Simulation summary

When cubic Rh7Sn (space group No. 225) is calculated with GGA-PBEsol, the E_f is -0.13 eV/atom.